1. Mg₄Co [C2/c, monoclinic]: rMS-RPBEl density of states within about 0.2 eV of the Fermi level 0.490 states/eV per atom, spin polarisation near the Fermi level -20.48 %, largest spin moment on one atom 1.278 μB